DFT results

Crystal & Symmetry & Method & Mixing energy relative to MgHg₄S₄Te and MgHg₄Se₄Te in the I4̄m2 structure [meV per atom] \\
\hline
MgHg4Se2S2Te & C2 & PBEsol & -9.051 \\